The (110) surface of V3AsN (Cmcm) (11.7 Å film) was studied in HSEsol, where its theoretical bandgap equals 0.00 eV. Experimentally, bulk V3AsN (filled Re3B type, Cmcm) has a band gap of 0 eV (a metal, no gap).

Within SCAN+rVV10, the (100) facet of BaZnIn3 (I4mm) (slab thickness = 7.1 Å) (remark: doubtful: it includes the strain energy of another functional's geometry) is found to have a specific surface energy of 0.82 J/m^2.

Within optB88-vdW, Ni2MoGe3 (Pmc21) is found to have a density of states N(E) averaged over approximately EF ± 0.4 eV of 0.329 states/eV per atom.

Within DFT-r2SCAN, Cd7ZnS7Te (R3m) is found to have an a-axis length of 4.164 Å and a lattice parameter c of 82.23 Å.

Within rev-vdW-DF2, the (001) facet of Hf3Zr2Ti2N7 (C2/m) (slab thickness = 13.9 Å) (remark: doubtful: it includes the strain energy of another functional's geometry) is found to have a specific surface energy of 2.61 J/m^2.

Within HISS, Sc5SeS5 (P-1) is found to have a density of states N(E) averaged over approximately EF ± 0.4 eV of 0.285 states/eV per atom.

The (100) facet of Ga4GeSb2Te (I-42m) (slab thickness = 15.1 Å) was studied in N12 (remark: doubtful: it includes the strain energy of another functional's geometry), where its specific surface energy equals 0.67 J/m^2.

Sc5IrNi4 (P4/mmm) was studied in r2SCAN+rVV10, where its mean atomic volume equals 15.6 Å³ per atom.

A neutral Zn-on-Si antisite in Cu2ZnSiSe3Te (Cm) (32-atom cell, from the pure elements) was studied in DFT-r2SCAN, where its defect formation energy equals -0.20 eV.

Within BEEF-vdW, an Au substitutional on Ag (next to 11 Ag and 1 Al) in Ag6Al (C2/m) (site fraction 1/24) (remark: doubtful: it includes the strain energy of another functional's geometry) is found to have a substitution energy E_sub of -0.23 eV.

Within GLLB-SC, a sheet of As2S2Se (P21/c) (1 layer) is found to have a hole effective mass mh* harmonically averaged over directions of 1.422 m₀.

Within r2SCAN-L, a neutral Pt vacancy defect (site 1 of 5) in NbPt12Al3 (P4/mmm) (32-atom supercell) is found to have a density of states N(E) averaged over approximately EF ± 0.4 eV of 0.450 states/eV per atom.

Within DFT-HSE06, a neutral Ti self-interstitial in Rb2LiTiCl6 (P-3m1) (30-atom supercell) (remark: doubtful) is found to have a theoretical largest energy gap near the Fermi level of 1.896 eV.

Within DFT-PBEsol, Pb4Sn4Se2TeS5 (Immm) is found to have a VRH shear modulus G of 30.52 GPa, a Hill Young's modulus EH of 77.67 GPa, a maximum phonon frequency at Γ (simulation cell) of 223.0 cm⁻¹, a ν (Hill average) of 0.272, a longitudinal wave velocity of the polycrystalline aggregate of 3.762 km/s and an isotropic aggregate VS of 2.104 km/s.

Within r2SCAN+SOC, the (101) facet of hafnium diantimonide (I4/mcm) (slab thickness = 6.8 Å) (remark: doubtful: it includes the strain energy of another functional's geometry) is found to have a specific surface energy of 0.78 J/m^2.

Within DFT (LDA), the (11-20) facet of CoPtNiAl (R3m) (slab thickness = 8.1 Å) is found to have a net magnetic moment μ of 0.47 μB/atom.

A Ge substitutional on Si in Ir3Si (I4/mcm) (Ge doping level: 25%) was studied in DFT-r2SCAN, where its density of states N(E) averaged over approximately EF ± 0.4 eV equals 0.546 states/eV per atom.

Within DFT-HSE06, a film, in (11-20) orientation, of barium hexafluorotitanate (~7 Å thick, outermost F replaced by H) is found to have an IP of 7.38 eV.

The (100) facet of Cs2MoOF5 (I4mm) (slab thickness = 9.7 Å) was studied in HSEsol, where its theoretical bandgap equals 2.99 eV.

The (110) facet of BaSr2CrF8 (P-1) (slab thickness = 10.6 Å) was studied in DFT-PBEsol, where its specific surface energy equals 0.31 J/m^2.

The (100) surface of Ru3Rh (Imm2) (5.4 Å film) was studied in DFT-PBEsol, where its density of states N(E) averaged over approximately EF ± 0.2 eV equals 1.541 states/eV per atom.

HoRu2Si2 (I4/mmm) was studied in PBEsol+SOC, where its net magnetic moment μ equals 0.73 μB/atom.

Within HISS, the (11-20) surface of Mg2CdHgTe4 (P3m1) (9.2 Å film) is found to have an electron affinity of 3.52 eV.

The (110) facet of TaCu2Al (P4/mmm) (slab thickness = 6.1 Å) was studied in DFT-HSE06, where its electron work function equals 4.38 eV.

A Lu substitutional on Y (site 2 of 2) in Gd3YO6 (R-3) (site fraction 1/4) was studied in DFT-r2SCAN, where its net μ_spin per cell equals 84 μ_B and its largest local magnetic moment (spin contribution) equals 6.913 μ_B.

The (110) facet of TiIrZn2 (F-43m) (slab thickness = 10.8 Å) was studied in r2SCAN+SOC (remark: doubtful: the cell's symmetry or starting geometry may have kept it from a lower structure), where its density of states N(E) averaged over approximately EF ± 0.2 eV equals 0.667 states/eV per atom.

double perovskite LiLa2ReO6 was studied in DFT-HSE06, where its net magnetic moment μ equals 0.20 μB/atom.

The (100) surface of SrRhGa (P4/nmm) (4.4 Å film) was studied in DFT-r2SCAN, where its specific surface energy equals 0.98 J/m^2.

BaAg12 (C2/m) was studied in DFT-HSE06 (remark: doubtful), where its density of states N(E) averaged over approximately EF ± 0.4 eV equals 0.234 states/eV per atom.

Within DFT-HSE06, CsAgSnCl6 (P312) is found to have a theoretical largest energy gap near the Fermi level of 3.501 eV and a theoretical gap between the highest occupied and lowest unoccupied levels of 3.501 eV.

Bi2SnO5 (Cmc21) was studied in DFT-PBEsol (remark: doubtful), where its hole effective mass mh* harmonically averaged over directions equals 1.677 m₀.

Within DFT-r2SCAN, the (100) facet of BaCdBiF (P4/nmm) (slab thickness = 4.6 Å) is found to have an IP of 3.42 eV.